## NbAl3 (niobium trialuminide) (space group I4/mmm), chlorine hopping between interstitial positions, direction of highest diffusivity, in the (001) plane, exposed to Cl2 at 1 bar, treated as a dilute solid solution with no compound precipitation
r²SCAN + harmonic transition-state theory results
remark: not checked against measurements
log₁₀ of the permeability Φ (atoms m⁻¹ s⁻¹) at 100 °C: -62.1
log₁₀ of the permeability Φ (atoms m⁻¹ s⁻¹) at 400 °C: -26.5
log₁₀ of the permeability Φ (atoms m⁻¹ s⁻¹) at 800 °C: -9.9

## TiTaN2 (space group I41/amd), F migration by the interstitial mechanism, in the fastest direction, nearly isotropic, under 1 bar each of HF and H2, as if the solution stayed dilute and no compound formed
r²SCAN+rVV10 + harmonic transition-state theory on rescaled r²SCAN geometries and vibrations results
remark: not checked against measurements; the real crystal is probably full of vacancies, unlike this ideal one
log₁₀ of the permeability Φ (atoms m⁻¹ s⁻¹) at 100 °C: -49.1
log₁₀ of the permeability Φ (atoms m⁻¹ s⁻¹) at 400 °C: -19.3
log₁₀ of the permeability Φ (atoms m⁻¹ s⁻¹) at 800 °C: -5.4

## NbN (niobium(III) nitride) (space group P-6m2), carbon hopping between interstitial positions, C replacing N at rest, the N atom expelled, fastest in-plane direction of (001), 1 bar CH4 + 1 bar H2, ideal dilute solution, no compound phase
r²SCAN+rVV10 + harmonic transition-state theory on rescaled r²SCAN geometries and vibrations results
remark: not checked against measurements
log₁₀ of the permeability Φ (atoms m⁻¹ s⁻¹) at 100 °C: -82.3
log₁₀ of the permeability Φ (atoms m⁻¹ s⁻¹) at 400 °C: -33.1
log₁₀ of the permeability Φ (atoms m⁻¹ s⁻¹) at 800 °C: -10.0

## CoAl (cobalt monoaluminide) (space group Pm-3m), phosphorus hopping between interstitial positions, exposed to PH3 and H2 at 1 bar each, extrapolated from infinite dilution, ignoring compound formation
r²SCAN + harmonic transition-state theory results
remark: not checked against measurements; run without spin, though r2SCAN would give the crystal moments; the small cell strains the interstitial, raising its energy; the small cell strains the saddle, raising its energy
log₁₀ of the permeability Φ (atoms m⁻¹ s⁻¹) at 100 °C: -64.5
log₁₀ of the permeability Φ (atoms m⁻¹ s⁻¹) at 400 °C: -25.6
log₁₀ of the permeability Φ (atoms m⁻¹ s⁻¹) at 800 °C: -7.4